First-principles data

DFT-HSE06 gives AgIn3As2Te2 (P-4m2) a p-type Fermi surface complexity factor calculated with the HSE06 hybrid functional of 0.6, a smallest principal hole effective mass (HSE06) of 0.32 m₀, a HSE06-calculated hole mass mh along the highest-mass direction of 0.62 m₀, a minimum vertical separation between the two highest valence bands near the VBM (HSE06) of 0.11 eV, an assured hole Fermi surface complexity factor (HSE06) of 0.6 and an assured valence-band density of states effective mass at the HSE06 level of 0.28 m₀.
DFT-HSE06 gives zinc-blende gallium monophosphide a p-type Fermi surface complexity factor calculated with the HSE06 hybrid functional of 2.4, a smallest principal hole effective mass (HSE06) of 0.50 m₀, a HSE06-calculated hole mass mh along the highest-mass direction of 0.50 m₀, a minimum vertical separation between the two highest valence bands near the VBM (HSE06) of 0.00 eV, an assured hole Fermi surface complexity factor (HSE06) of 2.4 and an assured valence-band density of states effective mass at the HSE06 level of 0.88 m₀.
DFT-HSE06 gives BaPt2S3 (P41212) a p-type Fermi surface complexity factor calculated with the HSE06 hybrid functional of 0.9, a smallest principal hole effective mass (HSE06) of 1.18 m₀, a HSE06-calculated hole mass mh along the highest-mass direction of 1.79 m₀, a minimum vertical separation between the two highest valence bands near the VBM (HSE06) of 0.04 eV, an assured hole Fermi surface complexity factor (HSE06) of 0.9 and an assured valence-band density of states effective mass at the HSE06 level of 1.24 m₀.
DFT-HSE06 predicts that Cd3ZnTe4 (P-43m) has a p-type Fermi surface complexity factor calculated with the HSE06 hybrid functional of 1.9, a smallest principal hole effective mass (HSE06) of 0.54 m₀, a HSE06-calculated hole mass mh along the highest-mass direction of 0.54 m₀, a minimum vertical separation between the two highest valence bands near the VBM (HSE06) of 0.00 eV, an assured hole Fermi surface complexity factor (HSE06) of 1.9 and an assured valence-band density of states effective mass at the HSE06 level of 0.83 m₀.
DFT-HSE06 gives Ag2HgSnTeS3 (Cm) a p-type Fermi surface complexity factor calculated with the HSE06 hybrid functional of 3.7, a smallest principal hole effective mass (HSE06) of 0.28 m₀, a HSE06-calculated hole mass mh along the highest-mass direction of 14.62 m₀, a minimum vertical separation between the two highest valence bands near the VBM (HSE06) of 0.29 eV, an assured hole Fermi surface complexity factor (HSE06) of 2.8 and an assured valence-band density of states effective mass at the HSE06 level of 1.20 m₀.
DFT-HSE06 gives Ho2CuGe4O12 (P-1) (remark: without spin-orbit coupling) a p-type Fermi surface complexity factor calculated with the HSE06 hybrid functional of 1.3, a smallest principal hole effective mass (HSE06) of 1.49 m₀, a HSE06-calculated hole mass mh along the highest-mass direction of 14.95 m₀, a minimum vertical separation between the two highest valence bands near the VBM (HSE06) of 0.46 eV, an assured hole Fermi surface complexity factor (HSE06) of 1.0 and an assured valence-band density of states effective mass at the HSE06 level of 1.99 m₀.
DFT-HSE06 predicts that HgZn2Se3 (Cc) has a p-type Fermi surface complexity factor calculated with the HSE06 hybrid functional of 1.3, a smallest principal hole effective mass (HSE06) of 0.52 m₀, a HSE06-calculated hole mass mh along the highest-mass direction of 0.78 m₀, a minimum vertical separation between the two highest valence bands near the VBM (HSE06) of 0.03 eV, an assured hole Fermi surface complexity factor (HSE06) of 1.3 and an assured valence-band density of states effective mass at the HSE06 level of 0.74 m₀.
DFT-HSE06 predicts that Cd2PCl2 (P21/c) has a p-type Fermi surface complexity factor calculated with the HSE06 hybrid functional of 3.0, a smallest principal hole effective mass (HSE06) of 0.36 m₀, a HSE06-calculated hole mass mh along the highest-mass direction of 27.92 m₀, a minimum vertical separation between the two highest valence bands near the VBM (HSE06) of 0.65 eV, an assured hole Fermi surface complexity factor (HSE06) of 2.6 and an assured valence-band density of states effective mass at the HSE06 level of 1.05 m₀.
DFT-HSE06 predicts that Ag2Ga2Se3S (C2) has a p-type Fermi surface complexity factor calculated with the HSE06 hybrid functional of 1.1, a smallest principal hole effective mass (HSE06) of 0.40 m₀, a HSE06-calculated hole mass mh along the highest-mass direction of 1.00 m₀, a minimum vertical separation between the two highest valence bands near the VBM (HSE06) of 0.15 eV, an assured hole Fermi surface complexity factor (HSE06) of 1.1 and an assured valence-band density of states effective mass at the HSE06 level of 0.68 m₀.
DFT-HSE06 gives Cu2ZnSiTe2S2 (C2) a p-type Fermi surface complexity factor calculated with the HSE06 hybrid functional of 0.9, a smallest principal hole effective mass (HSE06) of 0.49 m₀, a HSE06-calculated hole mass mh along the highest-mass direction of 1.18 m₀, a minimum vertical separation between the two highest valence bands near the VBM (HSE06) of 0.11 eV, an assured hole Fermi surface complexity factor (HSE06) of 0.9 and an assured valence-band density of states effective mass at the HSE06 level of 0.60 m₀.
DFT-HSE06 predicts that zinc-blende cadmium monosulfide has a p-type Fermi surface complexity factor calculated with the HSE06 hybrid functional of 2.2, a smallest principal hole effective mass (HSE06) of 0.97 m₀, a HSE06-calculated hole mass mh along the highest-mass direction of 0.97 m₀, a minimum vertical separation between the two highest valence bands near the VBM (HSE06) of 0.00 eV, an assured hole Fermi surface complexity factor (HSE06) of 2.2 and an assured valence-band density of states effective mass at the HSE06 level of 1.62 m₀.
DFT-HSE06 predicts that ZnAlAsS (Pmn21) has a p-type Fermi surface complexity factor calculated with the HSE06 hybrid functional of 5.1, a smallest principal hole effective mass (HSE06) of 0.16 m₀, a HSE06-calculated hole mass mh along the highest-mass direction of 37.75 m₀, a minimum vertical separation between the two highest valence bands near the VBM (HSE06) of 0.41 eV, an assured hole Fermi surface complexity factor (HSE06) of 4.2 and an assured valence-band density of states effective mass at the HSE06 level of 1.06 m₀.
DFT-HSE06 gives AgGa2AsSe2 (I-4m2) a p-type Fermi surface complexity factor calculated with the HSE06 hybrid functional of 1.0, a smallest principal hole effective mass (HSE06) of 0.33 m₀, a HSE06-calculated hole mass mh along the highest-mass direction of 0.74 m₀, a minimum vertical separation between the two highest valence bands near the VBM (HSE06) of 0.13 eV, an assured hole Fermi surface complexity factor (HSE06) of 1.0 and an assured valence-band density of states effective mass at the HSE06 level of 0.41 m₀.
DFT-HSE06 predicts that PtSnS (P213) has a p-type Fermi surface complexity factor calculated with the HSE06 hybrid functional of 6.5, a smallest principal hole effective mass (HSE06) of 0.35 m₀, a HSE06-calculated hole mass mh along the highest-mass direction of 0.35 m₀, a minimum vertical separation between the two highest valence bands near the VBM (HSE06) of 0.34 eV, an assured hole Fermi surface complexity factor (HSE06) of 6.5 and an assured valence-band density of states effective mass at the HSE06 level of 1.22 m₀.
DFT-HSE06 gives BeO (P42/mnm) a p-type Fermi surface complexity factor calculated with the HSE06 hybrid functional of 3.4, a smallest principal hole effective mass (HSE06) of 1.23 m₀, a HSE06-calculated hole mass mh along the highest-mass direction of 2.90 m₀, a minimum vertical separation between the two highest valence bands near the VBM (HSE06) of 0.02 eV, an assured hole Fermi surface complexity factor (HSE06) of 3.4 and an assured valence-band density of states effective mass at the HSE06 level of 3.43 m₀.
DFT-HSE06 predicts that InGa3As4 (P-43m) has a p-type Fermi surface complexity factor calculated with the HSE06 hybrid functional of 1.9, a smallest principal hole effective mass (HSE06) of 0.42 m₀, a HSE06-calculated hole mass mh along the highest-mass direction of 0.42 m₀, a minimum vertical separation between the two highest valence bands near the VBM (HSE06) of 0.00 eV, an assured hole Fermi surface complexity factor (HSE06) of 1.9 and an assured valence-band density of states effective mass at the HSE06 level of 0.65 m₀.
DFT-HSE06 gives BiCuOSe (bismuth copper selenium oxide) (P4/nmm) a p-type Fermi surface complexity factor calculated with the HSE06 hybrid functional of 6.8, a smallest principal hole effective mass (HSE06) of 0.62 m₀, a HSE06-calculated hole mass mh along the highest-mass direction of 1.40 m₀, a minimum vertical separation between the two highest valence bands near the VBM (HSE06) of 0.20 eV, an assured hole Fermi surface complexity factor (HSE06) of 1.3 and an assured valence-band density of states effective mass at the HSE06 level of 0.97 m₀.
DFT-HSE06 gives Cu2HgSiSeS3 (Cm) a p-type Fermi surface complexity factor calculated with the HSE06 hybrid functional of 2.2, a smallest principal hole effective mass (HSE06) of 0.32 m₀, a HSE06-calculated hole mass mh along the highest-mass direction of 2.09 m₀, a minimum vertical separation between the two highest valence bands near the VBM (HSE06) of 0.03 eV, an assured hole Fermi surface complexity factor (HSE06) of 2.1 and an assured valence-band density of states effective mass at the HSE06 level of 1.08 m₀.
DFT-HSE06 gives CaAl2Si2-type BaMg2As2 (P-3m1) a p-type Fermi surface complexity factor calculated with the HSE06 hybrid functional of 1.1, a smallest principal hole effective mass (HSE06) of 0.49 m₀, a HSE06-calculated hole mass mh along the highest-mass direction of 0.75 m₀, a minimum vertical separation between the two highest valence bands near the VBM (HSE06) of 0.04 eV, an assured hole Fermi surface complexity factor (HSE06) of 1.1 and an assured valence-band density of states effective mass at the HSE06 level of 0.60 m₀.
DFT-HSE06 gives TlTaS3 (Pnma) a p-type Fermi surface complexity factor calculated with the HSE06 hybrid functional of 1.6, a smallest principal hole effective mass (HSE06) of 0.90 m₀, a HSE06-calculated hole mass mh along the highest-mass direction of 1.20 m₀, a minimum vertical separation between the two highest valence bands near the VBM (HSE06) of 0.14 eV, an assured hole Fermi surface complexity factor (HSE06) of 1.6 and an assured valence-band density of states effective mass at the HSE06 level of 1.37 m₀.
DFT-HSE06 gives ZrCuSiAs-type LaZnAsO (P4/nmm) a p-type Fermi surface complexity factor calculated with the HSE06 hybrid functional of 1.3, a smallest principal hole effective mass (HSE06) of 0.35 m₀, a HSE06-calculated hole mass mh along the highest-mass direction of 2.62 m₀, a minimum vertical separation between the two highest valence bands near the VBM (HSE06) of 0.17 eV, an assured hole Fermi surface complexity factor (HSE06) of 1.3 and an assured valence-band density of states effective mass at the HSE06 level of 0.60 m₀.